Computed values

TASK on r2SCAN geometries predicts that AlN (P63mc) with C on 2.78% of the Al sites (1.3×10²¹ cm⁻³) (periodic array of neutral dopants, at the undoped r2SCAN lattice, site symmetry m, no spin-orbit coupling) (remark: not checked against measurements) has a C-projected weight of the conduction-band edge of 10 % and a spin splitting at the bottom of the conduction band (E$_{minority}$ − E$_{majority}$) of 0.258 eV.
GGA-PBEsol gives Co in P6$_{3}$/mmc, no. 194 ([2$\bar{1}$$\bar{1}$0] tensile deformation with full transverse and shear relaxation) a magnetic moment per 2-atom cell at 8.1% tensile strain of 3.21 μ_B, a magnetic moment per 2-atom cell at 8.8% tensile strain of 3.22 μ_B and a magnetic moment per 2-atom cell at 10% tensile strain of 3.24 μ_B.
BEEF-vdW on rev-vdW-DF2 geometries gives an ordered monolayer of the carboxylic acid C19H38O2 (R-COOH → RCOO* + H*, R = octadecyl, H* on a surface anion) on clean α-Al$_{2}$O$_{3}$(1$\bar{1}$02) surface (4.11 molecules per square nanometre, with 1 in the computational cell) (remark: this kind of calculation missed its lab check; such changes were mostly too negative) a work function shift ΔΦ on coating (vacuum-level step, excluding band bending) of -1.29 eV.
PBEsol ΔSCF on r2SCAN+rVV10 geometries predicts that a C atom (bonded to O and 2 C) of intact adsorbed hexafluoroacetylacetone (enol) on bare hexagonal La$_{2}$O$_{3}$(0001) surface (surface concentration Γ = 0.83 nm⁻²) (remark: its lab check passed, but had no case like this; a little less sure, as it converged slowly) has a BE(C 1s) relative to E$_{vac}$ of the surface prior to adsorption (single-line experimental calibration) of 291.52 eV.
r2SCAN+rVV10 gives a free-standing (011) film of 8 cation layers cut from polar orthorhombic (Pca21) ZrO2 (polar axis c, with 3 NH3 taken up on each face per 38 Å² cell) (remark: not checked against measurements; includes the effect of the field from its faces' net charge; the bare film is only metastable; it may have no barrier to the lower form; only metastable) a total-energy change on adsorption per NH$_{3}$ added to the pristine slab (negative if stabilizing) of -1.096 eV.
r²SCAN predicts that one impact of a neutral 50 eV Ar atom on bare Si(100), with buckled dimers (p(2×2)) (incident at 55° from the normal, on a line that passes 1.52 Å from Si 0.7 Å below the top and 1.34 Å from Si 1.4 Å below the top, slab at 0 K, at the moment of the greatest force on the projectile) (remark: not checked against measurements; one trajectory, not a mean) has a potential energy referenced to the undisturbed surface and a distant projectile of 22.29 eV.
RPBE//rev-vdW-DF2 predicts that the reaction Al(CH3CH(CH2)CH3)2(hfac)* → Al(CH3CH(CH2)CH3)(hfac)* + CH3CH(CH2)CH3* on Al/Cu-terminated θ-CuAl2(101) (hfac: hexafluoroacetylacetonate) (remark: the surface itself rearranges; the barrier may be far too high, as the top wasn't joined to the reactant; no saddle, as the path falls straight to the products; further bonds break past the saddle; the reactant is unbound in this method, so this means little) has a barrier along the proposed path, relative to the adsorbed reactant of 0.33 eV.
RPBE on r2SCAN geometries gives dissolved Ru in Pd2Si in P-62m (rich limits set by the pure elements or spontaneous vacancies, ignoring other compounds) (remark: the same calculation in r2SCAN missed its lab check) an equilibrium activation energy for diffusion by the Pd vacancy mechanism, relative to its most stable site (Pd-rich limit) of 2.69 eV and a Si-rich equilibrium activation enthalpy of diffusion via V_Pd, with its most stable site as the zero of energy of 1.70 eV.
ωB97M-V/C-PCM//B3LYP-D4 with no outer waters predicts that the aqueous equilibrium [Ce(H2O)8]³⁺ + C2O4²⁻ ⇌ [Ce(C2O4)(H2O)7]⁺ + H2O (ligand, in any protonation state: oxalate) (remark: the same calculation in ωB97M-V/SMD missed its lab check) has a log10 of the complex formation constant at 25 °C of 26.7.
transition-state theory with Eckart tunneling on PBE0-D3(BJ)//ωB97X-D3(BJ) predicts that the gas-phase abstraction Rh(cod)Cp + F → Rh(cyclo[CH2CH2CHCHCH2CHCHCH])Cp + HF (cod: 1,5-cyclooctadiene) (remark: not checked against measurements; in ωB97M-V at 300 °C it's limited by collisions, so only an upper bound; overstated, as the saddle lies below the reactants) has a log10 of the bimolecular rate constant in cm³/(molecule·s) at 100 °C (high-pressure limit) of -9.3, a log10 of the bimolecular rate constant in cm³/(molecule·s) at 200 °C (high-pressure limit) of -9.2, a log10 of the bimolecular rate constant in cm³/(molecule·s) at 300 °C (high-pressure limit) of -9.2 and a log10 of the bimolecular rate constant in cm³/(molecule·s) at 400 °C (high-pressure limit) of -9.2.
r²SCAN predicts that polar orthorhombic HfO$_{2}$ (space group Pca2_1) with 3.12% of the cations replaced by Sc and 1.56% of the anions replaced by H (zero pressure, single Hf$_{31}$ScO$_{63}$H SQS realization, lowest switching path found with all atoms free to move independently, 32 f.u.) (remark: not checked against measurements) has a polarisation switching barrier of 63.8 meV per formula unit.
HSE gives the Zn$_{\mathrm{Sn}}$–Al$_{\mathrm{Sn}}$ pair in tetragonal rutile SnO$_{2}$ (charge -2, spin 1/2, about Cs symmetry, nucleus: Zn with 5 O at 2.04 to 2.10 Å, part of the defect, 2.35 Å from the atom with the most spin) a ⁶⁷Zn quadrupolar coupling constant C$_{Q}$ of 12.2 MHz, an asymmetry parameter of the electric-field-gradient (EFG) tensor of 0.28, an atomic spin population (Voronoi partitioning) of -0.003 electrons, a N$_{s}$↑ − N$_{s}$↓ in the atom's PAW sphere of -0.001 electrons, a site-projected net spin of p character (PAW sphere) of -0.002 electrons and a d-projected spin magnetization within the atom's PAW sphere of 0.001 electrons.